{"formula": "amorphous SiO2 bearing 4.1 OH groups per square nanometer", "case": "N atom (in a molecule with no bond to the surface; bonded to 2 C; accepting an H bond from O) of intact adsorbed imidazole, coverage 0.69 per nm²", "xc": "r²SCAN ΔSCF on r²SCAN+rVV10 geometries", "remark": "its lab check passed, but had no case like this; one small patch, and a learned potential made the glass; the surface is metastable, as it has a lower form", "binding energy E_b of the nitrogen 1s level with respect to the vacuum level of the surface without adsorbates (calibrated to one measured line) [eV]": 404.62}
{"formula": "amorphous Si3N4 with 4.3 NH2 and 4.3 NH per nm²", "case": "surface N atom (bonded to H and Si, and to C of the adsorbate; 0.3 Å below the adsorbate-free surface's top heavy atom) beside reacted RuCpEt(CO)2 (inserted into a surface Si-N bond), coverage 0.86 per nm²", "xc": "r²SCAN ΔSCF on r²SCAN+rVV10 geometries", "remark": "its lab check passed, but had no case like this; one small patch, and a learned potential made the glass; the surface is metastable, as it has a lower form; other products may be lower", "binding energy E_b of the nitrogen 1s level with respect to the vacuum level of the surface without adsorbates (calibrated to one measured line) [eV]": 402.58, "N 1s binding energy shift relative to the substrate peak [eV]": 1.56, "initial-state contribution to the substrate-referenced nitrogen 1s binding-energy shift [eV]": 1.39, "final-state term of ΔE_B(N 1s) relative to the substrate peak [eV]": 0.17}